DFT results

[vdW-DF2] Hf(NMe2)4 adsorbed on bare NiSi(010), in the setting Pnma, whose b is the shortest axis, coverage 0.44 × 10¹⁴ cm⁻², molecular state (remark: partly dissociated, with a bond stretched by over 18%; the thin slab distorts; the surface is metastable, as it has a lower form): d_min(Hf_ads-Si_surf) = 2.92 Å
[r2SCAN+rVV10] HfCl4 adsorbate on a bare silicon (100) substrate, p(2×2) buckled-dimer surface, coverage 0.85 × 10¹⁴ cm⁻², molecular state (remark: at best metastable, as a reacted form is lower in r2SCAN+rVV10): d_min(Hf_ads-Si_surf) = 2.99 Å, d_min(Cl_ads-Si_surf) = 2.28 Å, largest adsorption-induced change in Hf-Cl bond length = 0.239 Å